First-principles data

Task: estimate the DFT-r2SCAN result for Re$_{2}$Pr in P6$_{3}$/mmc.
Answer: energy of formation 0.09 eV/atom

Task: estimate the r²SCAN+rVV10 result for InTa4Te6Se2 in Imm2.
Answer: energy of formation -0.54 eV/atom

Q: What does DFT-r2SCAN give for Ti4Rh2Zn3 in C2/m?
A: The energy of formation is -0.43 eV/atom.

Q: What does DFT-r2SCAN give for Ru$_{2}$Y$_{3}$ in P6$_{3}$/m?
A: The energy of formation is -0.25 eV/atom.

Task: estimate the DFT-r2SCAN result for VAc$_{2}$N$_{3}$ in C2/c.
Answer: energy of formation -1.35 eV/atom

Q: What does r²SCAN+U give for MoNpTlO$_{6}$ in P$\bar{3}$1c?
A: The energy of formation is -2.16 eV/atom.

Task: estimate the DFT-r2SCAN result for In$_{3}$Ni$_{2}$Mg$_{4}$ in C2/m.
Answer: energy of formation -0.16 eV/atom

Q: What does DFT-r2SCAN give for Fe$_{17}$Mn$_{12}$ in I$\bar{4}$3m?
A: The energy of formation is 0.18 eV/atom.

Task: estimate the DFT-r2SCAN result for Cd$_{2}$OS in Pnma.
Answer: energy of formation -0.93 eV/atom

Task: estimate the r²SCAN+rVV10 result for Cd$_{2}$PbCs$_{2}$Te$_{4}$ in C2/m.
Answer: energy of formation -0.85 eV/atom

Task: estimate the DFT-r2SCAN result for SrPtSn2 in Immm.
Answer: energy of formation -0.80 eV/atom

Q: What does DFT-r2SCAN give for Sr4Sn5Ge2 in P2/m?
A: The energy of formation is -0.58 eV/atom.